Calculated properties

At the mTASK level, Mg3WN4 [C2/m, #12] shows a m_e* of 1.32 m_0. According to TASK, LuCr2AlO6 [R3, #146] has a m_e* of 1.75 m_0. At the PBEsol level, Rb2LiCrI6 [P-3m1, #164] (remark: doubtful) shows a m_e* of 0.95 m_0. At the PBEsol+D3(BJ) level, CH4N2O [P21212] (at 1 GPa) (remark: doubtful) shows a m_e* of 2.92 m_0. At the r2SCAN+rVV10 level, CSe2 (carbon diselenide) [Pa-3, #205] shows a m_e* of 1.74 m_0. According to r2SCAN, Li4Sr4Bi3Sb [I4mm, #107] (+1.5% uniaxial strain along [100]) (remark: doubtful) has a m_e* of 0.54 m_0. At the rVV10 level, C16H4Cl4N4 [P-1] (at 1.5 GPa) shows a m_e* of 1.84 m_0. According to PBEsol, Cu2Ga4S6IBr [P1, #1] (at 3 GPa) has a m_e* of 0.22 m_0. According to PBEsol, SrMoWS6 [C2/m] has a m_e* of 0.43 m_0. According to AM05, GaAlAs2 [P-4m2] (+3.6% shear strain between [100] and [001]) has a m_e* of 0.07 m_0. According to r2SCAN, CaY2ZrO6 [R3, #146] (+6.75% shear strain between [0001] and [11-20]) (remark: doubtful) has a m_e* of 1.79 m_0. At the TPSS level, SrAgTeI [P4/nmm, #129] shows a m_e* of 0.26 m_0. According to rVV10, C26H16O2 [P2_1/c, #14] (at 1 GPa) has a m_e* of 1.22 m_0. At the r2SCAN+D3(BJ) level, C3H6N10O3 [P1] (at 4 GPa) (remark: doubtful) shows a m_e* of 4.65 m_0. According to HLE17, HfZr2Se6 [P-31c, #163] (+2% biaxial strain in the (0001) plane) has a m_e* of 0.73 m_0. At the r2SCAN level, Mg4Nb2O9 [P321, #150] (P321 order with 50% unlike pairs) shows a m_e* of 2.84 m_0.